Crystal	System	Theory	Remark	Result
(101)-oriented SiO2 in the alpha-cristobalite phase with 4.9 surface F atoms per nm²	etch step (*O)SiF3 + CF4(g) → *OCF3 + SiF4(g) (CF4 breaking the last Si-O back bond; once the site has reacted with 2 HF), simulation box with 1.63 nm² in-plane area	r2SCAN+rVV10	-	vacuum-aligned HOMO level of the starting slab -9.17 eV; lowest unoccupied level of the slab relative to the vacuum level before reaction -2.26 eV; change in outward dipole moment per cell from the initial surface to the transition state 0.55 e Å
chlorine-terminated silicon (111) with one Si-Cl bond per top-layer atom	etch step (*Si)3SiCl + HF(g) → (*Si)3SiF + HCl(g) (HF replacing Cl), simulation box with 1.15 nm² in-plane area	r2SCAN+rVV10	its k-points omit Γ, so the gap may be too wide	vacuum-aligned HOMO level of the starting slab -6.03 eV; lowest unoccupied level of the slab relative to the vacuum level before reaction -4.70 eV; highest occupied energy level of the slab relative to vacuum after the reaction step and removal of any gaseous product -6.09 eV